{"formula": "B19 MoRh", "sg": "Pmma", "xc": "GGA-PBEsol", "E_f [eV/atom]": -0.22}
{"formula": "chalcopyrite CuGaTe2", "sg": "I-42d", "case": "Mn substituting for Ga, 1 in 10", "xc": "GGA-PBEsol", "remark": "doubtful: the moment doesn't fit the electron count, so bands are partly filled on this k-mesh", "total spin moment m_s of the cell [μB]": 4.212, "maximum local spin moment [μB]": 3.997}
{"formula": "rhombohedral YAu₄Zn₃ (101̄0)", "sg": "R3̄m", "case": "6.4 Å film", "xc": "N12", "average DOS within approximately ±0.2 eV of the Fermi level [states/eV per atom]": 0.414}
{"formula": "monoclinic Ga₃Al₂N₂P₃ (0 1 0)", "sg": "Cm", "case": "7.1 Å film", "xc": "HISS", "valence band maximum below the vacuum level [eV]": 6.25}
{"formula": "La₂SnSe₅", "case": "slab model of the (100) surface, about 12 Å thick (on the ordered crystal's own axes), with Te for the outermost Se", "xc": "GGA-PBEsol", "average DOS within approximately ±0.2 eV of the Fermi level [states/eV per atom]": 0.129}
{"formula": "tetragonal RhPt₂Ni₅", "sg": "I4/mmm", "xc": "HSE", "net spin moment [μB per atom]": 0.83}
{"formula": "tetragonal Ta₅Rh (1 1 0)", "sg": "P4/mmm", "case": "6.9 Å film", "xc": "HSE", "remark": "doubtful: it includes the strain energy of another functional's geometry", "E_surf [J/m2]": 2.75}
{"formula": "hexagonal Ti₆MnP₂ (101̄0)", "sg": "P6̄2m", "case": "17.6 Å film", "xc": "GGA-PBEsol", "net spin moment [μB per atom]": 0.08}
{"formula": "monoclinic In₅N₂PAs₂", "sg": "Cm", "case": "Sb-for-As substitution, 1 in 6", "xc": "PET-OMAD-S (machine-learned potential)", "substitution energy [eV]": 0.66}
{"formula": "tetragonal ZrV₂Ga₄", "sg": "I4/mmm", "case": "Ta-for-Zr substitution, 1 in 4", "xc": "r²SCAN+SOC", "remark": "doubtful: it includes the strain energy of another functional's geometry", "substitution energy [eV]": 1.60}
{"formula": "monoclinic La₂ZnRhO₆ (0 1 0)", "sg": "P2₁/c", "case": "11.3 Å film", "xc": "HSE", "remark": "doubtful: this k-mesh is coarse for a metal", "valence band maximum below the vacuum level [eV]": 6.24}
{"formula": "trigonal MoRhCo₂ (112̄0)", "sg": "P3m1", "case": "6.6 Å film", "xc": "r²SCAN", "average DOS within approximately ±0.2 eV of the Fermi level [states/eV per atom]": 0.982, "spin polarization P close to the Fermi level [%]": -31.13, "maximum local spin moment [μB]": 2.171}
{"formula": "monoclinic PtNiCu₂Al₆", "sg": "Cm", "xc": "PET-OMat-S (machine-learned potential)", "E_f [eV/atom]": -0.52}
{"formula": "HfPdNiAl", "sg": "P-6m2", "xc": "HSE", "computed bandgap energy [eV]": 0.00}
{"formula": "Nb3V2C2N3", "sg": "P3m1", "case": "Mo substituting for Nb (site 1 of 3), 1 in 12", "xc": "r²SCAN+SOC", "substitution energy [eV]": 0.25}
{"formula": "orthorhombic MgNi₅ (1 0 0)", "sg": "Cmmm", "case": "10.7 Å film", "xc": "r²SCAN", "average DOS within approximately ±0.2 eV of the Fermi level [states/eV per atom]": 0.971, "spin polarization P close to the Fermi level [%]": -69.50, "maximum local spin moment [μB]": 0.837}
{"formula": "orthorhombic La₂AlSi", "sg": "Pmc2₁", "xc": "r²SCAN", "volume [Å^3/atom]": 27.6}
{"formula": "Ba2LaNbO6", "sg": "R-3", "case": "Mo substituting for Nb, 1 in 4", "xc": "OFR2", "total spin moment m_s of the cell [μB]": 1.001, "maximum local spin moment [μB]": 0.720}
{"formula": "cubic ScCu₅", "sg": "F4̄3m", "case": "neutral Sc vacancy, 48-atom cell", "xc": "r²SCAN", "mean outward relaxation of the nearest neighbours around the defect [angstrom]": -0.015, "max. displacement of host atoms [angstrom]": 0.025}
{"formula": "trigonal Ir₂Al₃", "sg": "P3̄m1", "xc": "r²SCAN", "a [angstrom]": 4.178, "cell parameter along the c axis [angstrom]": 5.123}
{"formula": "tetragonal HfPdCu", "sg": "P4/nmm", "case": "neutral H in an interstitial position, 24-atom cell", "xc": "HSE12s", "average DOS within approximately ±0.4 eV of the Fermi level [states/eV per atom]": 0.240}
{"formula": "tetragonal W₆Mo", "sg": "I4/mmm", "xc": "PET-MAD-S 1.6 (machine-learned potential)", "E_f [eV/atom]": 0.00}
{"formula": "rhombohedral CsRb₂Au₃Sb₂", "sg": "R3̄m", "xc": "GGA-PBEsol", "elastic constant C33 [GPa]": 40.68, "elastic constant C44 [GPa]": 11.20, "max. Γ phonon freq. (computed cell) [cm^-1]": 189.4, "Poisson's ratio from the Hill-averaged bulk and shear moduli": 0.296, "longitudinal sound velocity v_l (polycrystalline) [km s⁻¹]": 2.116, "shear sound speed (polycrystalline) [km s⁻¹]": 1.140}
{"formula": "tetragonal PtNi₃Al₄", "sg": "I4/mmm", "xc": "r²SCAN", "a [angstrom]": 4.113, "cell parameter along the c axis [angstrom]": 11.79}
{"formula": "Sn2Ge3", "sg": "C2/m", "case": "neutral Li interstitial, 30-atom cell", "xc": "GGA-PBEsol", "average DOS within approximately ±0.4 eV of the Fermi level [states/eV per atom]": 0.222}
{"formula": "hexagonal YCu₂Al₃", "sg": "P6/mmm", "case": "Hf-for-Y substitution, 1 in 6", "xc": "HSE", "average DOS within approximately ±0.4 eV of the Fermi level [states/eV per atom]": 0.230}
{"formula": "VRh", "sg": "P4/mmm", "case": "(101) surface, 8.7 Å film", "xc": "r²SCAN+rVV10", "average DOS within approximately ±0.2 eV of the Fermi level [states/eV per atom]": 1.113}
{"formula": "monoclinic ordered ZrI₂Br₀.₂₅Cl₀.₇₅", "sg": "Cm", "xc": "r²SCAN+D3(BJ)", "volume [Å^3/atom]": 36.2}
{"formula": "monoclinic Ga₇P₄As₂Sb", "sg": "Cm", "case": "neutral Ga vacancy (site 7 of 7), 42-atom cell, from the pure elements", "xc": "r²SCAN+rVV10", "remark": "doubtful: it includes the strain energy of another functional's geometry", "formation enthalpy [eV]": 4.42}
{"formula": "rhombohedral MgLaPt₄Al₂", "sg": "R3̄m", "case": "Ga-for-Al substitution, 1 in 8", "xc": "TM", "average DOS within approximately ±0.4 eV of the Fermi level [states/eV per atom]": 0.390}
{"formula": "tetragonal WRu₃Si₂", "sg": "P4/mmm", "xc": "r²SCAN", "average DOS within approximately ±0.2 eV of the Fermi level [states/eV per atom]": 0.332}
{"formula": "monoclinic PdNi₂Sn₄ (0 0 1)", "sg": "C2/m", "case": "15.2 Å film", "xc": "PET-OMat-S (machine-learned potential)", "E_surf [J/m2]": 0.84}